DFT results

We ran ωB97M-V/SMD//B3LYP-D4 with no outer waters on aqueous [WO2(H3SiO4)(OH)(H2O)2] (distorted octahedral, singlet, ligand bound by 1 O, protonated at O ×3; ligand, in any protonation state: silicate) and found that its Wiberg bond index between W and the ligand O atom is 0.68, its smallest W–O(oxo) WBI is 1.64, its maximum tungsten–oxo bond order (Wiberg) is 1.68, its W–OH Wiberg bond index is 0.78, its WBI_min(W–OH2) is 0.18 and its maximum W–OH₂ Wiberg bond index is 0.23.